[HSE06-D3(BJ)//r2SCAN+rVV10] a-MoO3 with 4.1 OH/nm² (Mo native oxide model), reaction C6H11* + H2O → C6H12O + H* at a full inhibitor layer of 3-hexyne (bound by hexyne + H* → C6H11*; 2.7 per nm²), 1.46 nm² cell (remark: r2SCAN+rVV10 missed its lab check on layers' densities and losses; a higher saddle may lie on the way; an unconfirmed saddle; one patch of a glass that a learned potential made): activation barrier (from the adsorbed state) = 1.77 eV, transition-state energy (relative to the separated reactants) = 1.02 eV
[HSE06-D3(BJ)//r2SCAN+rVV10] amorphous Al2O3 with 7.2 OH per nm², reaction C6H12BO3* + H* → C6H13BO3 at a full inhibitor layer of pinacolborane (bound by HBpin + H* → BC6H12O2* + H2; 2.7 per nm²), 1.11 nm² cell (remark: r2SCAN+rVV10 missed its lab check on layers' densities and losses; one patch of a glass that a learned potential made; the slab has a lower form): activation barrier = 0.74 eV, reaction energy (to the adsorbed products) = 0.61 eV, reaction energy (to the separated products) = 1.53 eV, desorption energy of the gaseous product = 0.91 eV
[rev-vdW-DF2//r2SCAN+rVV10] a-HfO2 surface terminated by OH (6.7 nm⁻²), with Ru(PhEt)(Et-chd) anchored through Ru to the O of a surface O-H group whose H has moved to the Et-chd ligand, reaction Ru(PhEt)(Et-chd·H)* + H2 → RuH(PhEt)* + Et-chd·H2, 1.19 nm² cell (remark: not checked against measurements; a lower path may exist; one patch of a glass that a learned potential made; the precursor's own reaction is doubtful; the saddle may be that of another motion): activation barrier (from the adsorbed state) = 1.12 eV, transition-state energy (relative to the separated reactants) = 0.97 eV
[r2SCAN+rVV10] Cu(111) (clean surface), reaction MoO2(acac)2 → C10H13MoO6* + H* (by C-H scission; MoO2(acac)2 = bis(acetylacetonato)dioxomolybdenum), 1.48 nm² cell (remark: this method missed its lab check on barriers; from a constrained structure, not a true saddle): activation barrier (from the adsorbed state) = 0.91 eV, transition-state energy (relative to the separated reactants) = -1.29 eV
[ωB97M-V//r2SCAN+rVV10] GaN(0001), with OH on three in four of the top Ga atoms and H2O on the rest, reaction O-H* + MoF6 → O-MoF5* + HF, 1.05 nm² cell (remark: r2SCAN+rVV10 missed its lab check on barriers; a higher saddle may lie on the way; includes a surface proton's move; the polar slab has an unscreened field; the slab has a lower form): activation barrier (from the adsorbed state) = 0.59 eV
[rev-vdW-DF2//r2SCAN+rVV10] bare (100) face of TiN, reaction [C8H18O3P]* + Mo(CO)6 → [C8H18O3P]Mo(CO)5* + CO at a full inhibitor layer of octylphosphonic acid (bound by OctPO3H2 → PC8H18O3* + ½ H2; 5.0 per nm²), 1.78 nm² cell (remark: not checked against measurements; from a constrained structure, not a true saddle; its electronic state is in doubt): activation barrier (from the adsorbed state) = 4.13 eV
[r2SCAN+rVV10] clean tungsten-terminated WC(0001), reaction Ru(tmm)(CO)3 → C7H5O3Ru* + H* (by C-H scission; Ru(tmm)(CO)3 = tricarbonyl(trimethylenemethane)ruthenium), 0.88 nm² cell (remark: this method missed its lab check on barriers; the adsorbed molecule has a nearly broken bond): activation barrier (from the adsorbed state) = 0.64 eV
[optB88-vdW//r2SCAN+rVV10] Mo(110) (clean surface), reaction C7H15F3NSi* → CH2* + C6H13F3NSi* at a full inhibitor layer of (dimethylamino)dimethyl(3,3,3-trifluoropropyl)silane (bound by SiMe2(C2H4CF3)(NMe2) → SiC7H15NF3* + ½ H2; 2.0 per nm²), 1.54 nm² cell (remark: r2SCAN+rVV10 missed its lab check on layers' densities and losses; the reference surface relaxed to a lower form): activation barrier = 0.40 eV
[rev-vdW-DF2//r2SCAN+rVV10] bare cubic TaN(100), distorted, reaction Ru(dmbd)(CO)3 → RuC9H10O3* (in which its C bonds to the surface's N; Ru(dmbd)(CO)3 = tricarbonyl(2,3-dimethylbutadiene)ruthenium), 1.54 nm² cell (remark: r2SCAN+rVV10 missed its lab check on barriers; a structure isn't fully relaxed; includes a rearrangement of the surface; its electronic state is in doubt; the adsorbed molecule has a nearly broken bond; the ideal slab's distortion is peculiar to this cell): activation barrier (from the adsorbed state) = 1.22 eV
[optB88-vdW//r2SCAN+rVV10] AlN(0001), with NH2 on three in four of the top Al atoms and NH3 on the rest, carrying the product of RuCpEt(CO)2 → Ru(C5H5)Et(CO)* + CO, reaction Ru(C5H5)Et(CO)* + H2 → Ru(C5H5)Et(CO)(H2) (which leaves the surface, with the co-reactant's H-H bond parted), 1.00 nm² cell (remark: not checked against measurements; the polar slab has an unscreened field; the precursor's own reaction is doubtful): activation barrier (from the adsorbed state) = 0.69 eV, transition-state energy (relative to the separated reactants) = 0.56 eV, reaction energy (from the separated reactants to the adsorbed products) = -0.34 eV, reaction energy (from the separated reactants to the separated products) = 0.31 eV, desorption energy of the gaseous product = 0.65 eV
[rev-vdW-DF2//r2SCAN+rVV10] W(110) (clean surface), reaction C9H13O3Si* + H2 → SiPh(OMe)3 + H* at a full inhibitor layer of trimethoxy(phenyl)silane (bound by SiPh(OMe)3 → SiC9H13O3* + ½ H2; 1.3 per nm²), 1.48 nm² cell (remark: r2SCAN+rVV10 missed its lab check on layers' densities and losses; some of the layer's molecules broke further as it was packed): activation barrier (from the adsorbed state) = 0.50 eV, transition-state energy (relative to the separated reactants) = 0.41 eV, reaction energy (from the separated reactants to the adsorbed products) = -1.28 eV, reaction energy (from the separated reactants to the separated products) = 2.21 eV, desorption energy of the gaseous product = 3.48 eV
[HSE06-D3(BJ)//r2SCAN+rVV10] amorphous Si3N4 film surface with NH2 and NH site densities of 4.3 and 4.3 nm⁻², respectively, reaction N-H* + MoCl5 → N-MoCl4* + HCl at a full inhibitor layer of phenol (bound by phenol → C6H5O* + H*; 1.7 per nm²), less one molecule per cell,, 1.16 nm² cell (remark: not checked against measurements; its edge-sharing tetrahedra may be unusually reactive; its electronic state is in doubt; one patch of a glass that a learned potential made; the slab has a lower form): activation barrier (from the adsorbed state) = 0.57 eV